DFT results

Q: What does AM05 give for CsKAg2O2 (Immm) (remark: doubtful: it includes the strain energy of another functional's geometry)?
A: The energy of mixing from CsAgO and KAgO in the I4/mmm structure is 16.69 meV/atom.

Q: What does AM05 give for Cs3KAg4O4 (Imm2, No. 44) (remark: doubtful: it includes the strain energy of another functional's geometry)?
A: The energy of mixing from CsAgO and KAgO in the I4/mmm structure is 11.63 meV/atom.